Simulation summary

RPBE gives Ba₇Ta₆O₂₁ (0001) (#166) an E_ads(H) from RPBE of 0.83 eV.
RPBE gives VPt₃ (111) (#221) (slab: large) an E_ads(H) from RPBE of -0.32 eV, a RPBE-calculated adsorption energy E_ads for CO of -1.15 eV and a RPBE adsorption energy of H relative to that of CO of 0.83 eV.
RPBE gives Ti₄WGe₅Sb₅ (001) (#85) an E_ads(H) from RPBE of 0.12 eV, a RPBE-calculated adsorption energy E_ads for OH of 0.33 eV and a RPBE adsorption energy of H relative to that of OH of -0.21 eV.
RPBE gives the (10-10) surface of RhPtSb2 (P-6m2) (slab: large) an E_ads(H) from RPBE of -0.21 eV, an E_ads(S) from RPBE of -0.18 eV and a DFT-RPBE ΔΔE_ads(H − S) of -0.03 eV.
RPBE gives Th₂GeSe (#141) an E_ads(H) from RPBE of 0.04 eV.
RPBE gives the (102) surface of Ca2PdAu (P4/mmm) (remark: relaxed again to a volume 8% larger than its try's) an E_ads(H) from RPBE of -0.27 eV, a RPBE-calculated adsorption energy E_ads for CO of -0.60 eV and a RPBE adsorption energy of H relative to that of CO of 0.33 eV.
RPBE predicts that UAl₂Si (001) (#123) has an E_ads(H) from RPBE of -0.05 eV.
RPBE gives the (31-1) surface of Cu2InS3 (Cc) an E_ads(H) from RPBE of -0.53 eV, a RPBE-calculated adsorption energy E_ads for OH of 0.56 eV and a RPBE adsorption energy of H relative to that of OH of -1.09 eV.
RPBE predicts that Mg₂Cu (#70) has an E_ads(H) from RPBE of -0.23 eV.
RPBE gives RhIr₃GaGe₃ (001) (#6) an E_ads(H) from RPBE of -0.55 eV, a RPBE-calculated adsorption energy E_ads for OH of -0.17 eV and a RPBE adsorption energy of H relative to that of OH of -0.39 eV.
RPBE predicts that Ni₂BeSi₂ (110) (#123) has an E_ads(H) from RPBE of -0.47 eV, a RPBE-calculated adsorption energy E_ads for CO of -1.04 eV and a RPBE adsorption energy of H relative to that of CO of 0.57 eV.
RPBE gives Cu₁₂AsSe₃S₂ (001) (#2) (slab: large) (remark: relaxed again to a c axis 6% longer than its try's) an E_ads(H) from RPBE of 0.66 eV, a RPBE-calculated adsorption energy E_ads for CO of -0.37 eV and a RPBE adsorption energy of H relative to that of CO of 1.03 eV.
RPBE predicts that Ru₉Zn₇Sb₈ (311) (#225) has an E_ads(H) from RPBE of -0.65 eV, an E_ads(S) from RPBE of -2.26 eV and a DFT-RPBE ΔΔE_ads(H − S) of 1.60 eV.
RPBE gives the (210) surface of Lu5Se6S2 (P4332) (remark: relaxed again to a volume 9% larger than its try's) an E_ads(H) from RPBE of -0.37 eV, a RPBE-calculated adsorption energy E_ads for OH of -0.76 eV and a RPBE adsorption energy of H relative to that of OH of 0.39 eV.
RPBE predicts that the (110) surface of Co4Ga3Ge (Im-3m) (slab: large) has an E_ads(H) from RPBE of -0.22 eV, an E_ads(Cl) from RPBE of -0.58 eV and a DFT-RPBE ΔΔE_ads(H − Cl) of 0.36 eV.
RPBE predicts that Ni₃ZnGa₂ (#164) (slab: large) has an E_ads(H) from RPBE of -0.27 eV, a RPBE-calculated adsorption energy E_ads for CH₃ of 1.14 eV and a RPBE adsorption energy of H relative to that of CH₃ of -1.41 eV.
RPBE gives the (100) surface of RuH (Fm-3m) an E_ads(H) from RPBE of -0.17 eV.
RPBE gives the (10-10) surface of nickeline (NiAs) (P63/mmc) an E_ads(H) from RPBE of 0.13 eV.
RPBE gives ScTiAsP (001) (#129) (slab: large) an E_ads(H) from RPBE of 0.55 eV, a RPBE-calculated adsorption energy E_ads for CO of -0.66 eV and a RPBE adsorption energy of H relative to that of CO of 1.21 eV.
RPBE gives CoSn₄ (010) (#68) an E_ads(H) from RPBE of 0.43 eV.
RPBE predicts that HoCu₄Ag (111) (#216) has an E_ads(H) from RPBE of -0.38 eV.
RPBE predicts that Ni₂₆Bi₁₅S₁₆ (001) (#6) (remark: relaxed again to an a axis 9% longer than its try's) has an E_ads(H) from RPBE of 0.03 eV.
RPBE predicts that Ta₃AuSnC₂ (001) (#10) (slab: large) has an E_ads(H) from RPBE of 0.57 eV.
RPBE gives Ni₃CuZn₄ (001) (#123) (remark: relaxed again to a volume 8% larger than its try's) an E_ads(H) from RPBE of 0.07 eV, a RPBE-calculated adsorption energy E_ads for CH₃ of 0.97 eV and a RPBE adsorption energy of H relative to that of CH₃ of -0.90 eV.